DFT results

| Compound | Symmetry | Method | States at the Fermi level [per eV per atom] |
|---|---|---|---|
| Zr$_4$RhBi$_2$ | I4/mcm, no. 140 | DFT (r2SCAN) | 0.43 |
| MnCu$_3$Au$_3$ | P6$_3$/m, no. 176 | DFT (r2SCAN) | 0.31 |